DFT results

With r2SCAN meta-GGA, we obtain for $\mathrm{Ag_{i}}$ diffusion in C1 Si1 (3C, q = +1) (remark: this method missed its lab check) a migration barrier (in all three dimensions) of 1.06 eV.
With r2SCAN with HSE06 band edges, we obtain for Cl substituting for Se ($\mathrm{Cl_{Se}}$) in monoclinic Au1 Cu1 Se4 (P2$_{1}$/m, #11) (Wyckoff position 2e at (0.65, 0.25, 0.07)) (remark: further charges may be stable) a transition level above valence band (+1/0) of 0.47 eV and a transition level below conduction band (+1/0) of 0.02 eV.
Calculations on the neutral Pt vacancy ($\mathrm{V_{Pt}}$) in orthorhombic Pt5 Ti3 (Ibam, #72) (Wyckoff position 8g (0, 0.24, 0.25), Pt-rich limit) with r2SCAN meta-GGA yield a formation energy of 2.42 eV.
Calculations on the (001) triclinic K$_{3}$Os(SO$_{2}$)(CN)$_{4}$·H$_{2}$O surface (P$\bar{1}$, #2) (terminated by 2 K, with 2 N beneath, from the bulk band edges) with r2SCAN+rVV10 yield an electron affinity of 2.05 eV.
With r2SCAN meta-GGA, we obtain for the (100) tetragonal Ir1 Pt1 Sn2 Sr1 surface (P4/nmm, #129) (Ir1 Pt1 Sn2 Sr1-terminated, with Ir1 Pt1 Sn2 Sr1 beneath) a surface energy of 0.90 J/m².
With r2SCAN meta-GGA, we obtain for a statistically disordered mixed crystal of B$_{0.969}$Fe$_{0.031}$As (F$\bar{4}$3m, #216) a formation energy of -0.06 eV per atom.
Calculations on Li substituting for Sr ($\mathrm{Li_{Sr}}$) in cubic O8 Sr6 Ti1 (Fm$\bar{3}$m, #225) with r2SCAN with HSE06 band edges yield an emission width at 300 K (electron capture at charge 0) of 0.67 eV.
Calculations on a Br-on-S antisite ($\mathrm{Br_{S}}$) in monoclinic Bi1 Br1 Cd1 S2 (C2/m, #12) (Wyckoff position 4i (0.08, 0, 0.76)) with r2SCAN with HSE06 band edges yield a transition level above valence band (+1/-1) of 2.39 eV and a transition level below conduction band (+1/-1) of 0.19 eV.
Calculations on Zn on In's site in InF3 (R-3c) with r2SCAN with HSE06 band edges (remark: further charges may be stable) yield a transition level above valence band (0/-1) of 3.46 eV and a transition level below conduction band (0/-1) of 2.99 eV.
Calculations on the (01$\bar{1}$) gamma-CuMoO$_{4}$ surface (P$\bar{1}$, #2) (terminated by 3 O, with 3 Mo beneath) with r2SCAN meta-GGA yield a moment within spheres of topmost atoms (Cu) of 0.62 μB.
With r2SCAN with HSE06 band edges, we obtain for Mg substituting for Y ($\mathrm{Mg_{Y}}$) in cubic F10 K1 Y3 (Fm$\bar{3}$m, #225) (in the growth limit that most favours this defect) a formation energy with Fermi level in mid gap of -0.46 eV.
Calculations on the (110) surface of La3In4Ge (I4/mcm) (ending in 2 In over La) with r2SCAN meta-GGA yield a work function of 3.96 eV.
Calculations on the (100) monoclinic Ba1 Cu1 S3 surface (P2$_{1}$, #4) (Cu-terminated, with 2 S beneath) with r2SCAN+rVV10 yield a tensile surface stress averaged over directions of 0.3 N/m.
Calculations on the (001) monoclinic Ag2 Mg1 S1 Se3 Si1 surface (Cm, #8) (terminated by half a layer of Ag, with 2 Se beneath, from the bulk band edges) with HSE06 hybrid DFT yield an ionization energy of 5.37 eV.
With r2SCAN meta-GGA, we obtain for an electron trapped by its own lattice distortion in stannite-type CuZn$_{2}$GaS$_{4}$ (remark: no self-trapped carrier was found) a trapping energy of 0.00 eV.
Calculations on the (100) tetragonal F4 Pd1 Sr1 surface (I4/mcm, #140) (terminated by 2 F, with SrPd beneath, from the bulk band edges) with HSE06 hybrid DFT yield an electron affinity of 4.08 eV.
With HSE06 hybrid DFT, we obtain for the (001) surface of InAlP2 (P-4m2) (ending in half a plane of In over P, from the bulk band edges) an ionization energy of 5.16 eV.
With r2SCAN with HSE06 band edges, we obtain for Cl substituting for O ($\mathrm{Cl_{O}}$) in orthorhombic As1 O5 Sb1 (P2$_{1}$2$_{1}$2$_{1}$, #19) (at (0.05, 0.5, 0.97), Wyckoff 4a) a zero phonon line (hole capture at charge -1) of 2.56 eV, a relaxation energy (hole capture at charge -1) of 0.93 eV, a mean phonon energy (hole capture at charge -1) of 62 meV, a lower bound on the Huang Rhys factor (hole capture at charge -1) of 14.9, a classical barrier to nonradiative capture (hole capture at charge -1) of 0.71 eV and an emission peak if radiative (hole capture at charge -1) of 1.63 eV.
With DD-RSH-CAM, we obtain for interstitial H in Bi4Se3S3 (Pmc21) (remark: further charges may be stable) a transition level above valence band (+1/-1) of 1.59 eV and a transition level below conduction band (+1/-1) of 0.02 eV.
Calculations on a H interstitial ($\mathrm{H_{i}}$) in tetragonal Ag1 Cu1 Se4 Sn1 Zn1 (I$\bar{4}$, #82) with r2SCAN+rVV10 with HSE06 band edges yield a transition level above valence band (+1/0) of 0.78 eV and a transition level below conduction band (+1/0) of 0.01 eV.
Calculations on BaSi7N10 (Pc) with r2SCAN with HSE06 band edges (remark: only lower bounds) yield a p type limit above valence band of 0.22 eV and a n type limit below conduction band of 0.60 eV.
With HSE06 hybrid DFT, we obtain for Lu on Hf's site next to N on O's site in monoclinic HfO2 (P21/c) (remark: the host may rearrange around Lu_Hf–N_O(+5); Lu_Hf–N_O(+5) may not be converged; the host may rearrange around Lu_Hf–N_O(+4)) a transition level above valence band (+5/+4) of 0.38 eV and a transition level below conduction band (+5/+4) of 5.30 eV.
Calculations on Cl substituting for O ($\mathrm{Cl_{O}}$) in rhombohedral Ca3 O6 W1 (R$\bar{3}$, #148) (site (0.03, 0.19, 0.4), multiplicity 18, Wyckoff letter f) with r2SCAN with HSE06 band edges (remark: further charges may be stable) yield a zero phonon line (hole capture at charge 0) of 3.66 eV, a relaxation energy (hole capture at charge 0) of 0.95 eV, a mean phonon energy (hole capture at charge 0) of 78 meV, a lower bound on the Huang Rhys factor (hole capture at charge 0) of 12.2, a classical barrier to nonradiative capture (hole capture at charge 0) of 1.93 eV and an emission peak if radiative (hole capture at charge 0) of 2.71 eV.
Calculations on As vacancy in AgAl3As2Se2 (P-4m2) with DD-RSH-CAM (remark: further charges may be stable) yield a transition level above valence band (+1/-1) of 1.37 eV, a transition level below conduction band (+1/-1) of 1.07 eV, a transition level above valence band (-1/-3) of 2.26 eV and a transition level below conduction band (-1/-3) of 0.19 eV.
Calculations on Se on P's site in BaGe2P2 (P42mc) with HSE06 hybrid DFT yield a transition level above valence band (+1/0) of 1.24 eV and a transition level below conduction band (+1/0) of 0.01 eV.
With r2SCAN meta-GGA, we obtain for the (110) cubic Ba1 La1 Rh4 surface (F$\bar{4}$3m, #216) (terminated by half a layer of Rh, with BaLaRh$_{2}$ beneath) a tensile surface stress averaged over directions of 1.6 N/m.
Calculations on L21 SmCu2In(111) surface (Cu termination above In and, on the other side, Sm termination above Cu) with r2SCAN meta-GGA yield a mean surface energy of 1.28 J/m² and a mean tensile surface stress averaged over directions of 3.0 N/m.
Calculations on O substituting for As ($\mathrm{O_{As}}$) in monoclinic As3 P1 Si2 Zn2 (C2, #5) (Wyckoff 2a (0, 0.27, 0), at the chemical potential limit that most favors the defect) with r2SCAN with HSE06 band edges yield a formation energy with Fermi level in mid gap of 2.27 eV.
With r2SCAN with HSE06 band edges, we obtain for Mg substituting for Ga ($\mathrm{Mg_{Ga}}$) in rhombohedral ordered In$_{1.5}$Ga$_{0.5}$O$_{3}$ (R$\bar{3}$, #148) (at (0, 0, 0), Wyckoff 3a) a zero phonon line (electron capture at charge 0) of 2.25 eV, a relaxation energy (electron capture at charge 0) of 0.78 eV, a mean phonon energy (electron capture at charge 0) of 51 meV, a lower bound on the Huang Rhys factor (electron capture at charge 0) of 15.3, a classical barrier to nonradiative capture (electron capture at charge 0) of 0.69 eV and an emission peak if radiative (electron capture at charge 0) of 1.47 eV.
Calculations on the (110) monoclinic As3 Cu1 Ge2 surface (Cc, #9) (terminated by half a layer of As, with Cu beneath) with r2SCAN meta-GGA yield a work function of 5.16 eV.
With HSE06 hybrid DFT, we obtain for interstitial Zr in monoclinic ZrO2 (P21/c) (remark: further charges may be stable) a transition level above valence band (+1/0) of 4.58 eV and a transition level below conduction band (+1/0) of 0.63 eV.
With r2SCAN+U, we obtain for the (10$\bar{1}$) monoclinic Cr1 Cs2 F10 H4 surface (P2$_{1}$/c, #14) (F-terminated, with F and H beneath) a surface energy of 0.16 J/m².